Computed values

| Crystal | Symmetry | System | Method | Result |
|---|---|---|---|---|
| Ta$_2$TiCN$_2$ | P-6m2 | - | PBEsol | ab-plane ρ × λ 7.481 10⁻¹⁶ Ω m²; (ρλ)_c 13.80 10⁻¹⁶ Ω m²; Voigt-Reuss-Hill Poisson ratio ν$_{VRH}$ 0.254; isotropic aggregate V$_P$ 6.843 km s⁻¹; isotropic aggregate V$_S$ 3.931 km s⁻¹; θ$_D$^el 593.5 K |
| ZnPt | P-6m2 | - | PBE | ab-plane ρ × λ 7.611 10⁻¹⁶ Ω m²; (ρλ)_c 7.134 10⁻¹⁶ Ω m² |
| HfTi$_2$C$_3$ | P-3m1 | - | PBEsol | ab-plane ρ × λ 25.66 10⁻¹⁶ Ω m²; (ρλ)_c 21.70 10⁻¹⁶ Ω m²; Voigt-Reuss-Hill Poisson ratio ν$_{VRH}$ 0.211; isotropic aggregate V$_P$ 7.912 km s⁻¹; isotropic aggregate V$_S$ 4.787 km s⁻¹; θ$_D$^el 715.2 K |
| bcc Rb | - | biaxial ε$_∥$ = +2.4%, (111) plane | vdW-DF-cx | ab-plane ρ × λ 22.27 10⁻¹⁶ Ω m²; (ρλ)_c 22.32 10⁻¹⁶ Ω m²; strain energy 2.494 meV per atom; mean biaxial stress (tension positive) 0.263 GPa |
| hcp Mg | - | P = 2 GPa | PBE | ab-plane ρ × λ 9.810 10⁻¹⁶ Ω m²; (ρλ)_c 9.072 10⁻¹⁶ Ω m² |
| tetragonal YC$_2$ | I4/mmm | - | r2SCAN | ab-plane ρ × λ 12.44 10⁻¹⁶ Ω m²; (ρλ)_c 8.034 10⁻¹⁶ Ω m² |
| rock-salt YS | - | biaxial ε$_∥$ = -0.8%, (001) plane | r2SCAN | ab-plane ρ × λ 9.827 10⁻¹⁶ Ω m²; (ρλ)_c 10.20 10⁻¹⁶ Ω m²; strain energy 2.276 meV per atom; mean biaxial stress (tension positive) -2.224 GPa |
| bct In | - | P = 1 GPa | r2SCAN | ab-plane ρ × λ 6.743 10⁻¹⁶ Ω m²; (ρλ)_c 7.579 10⁻¹⁶ Ω m² |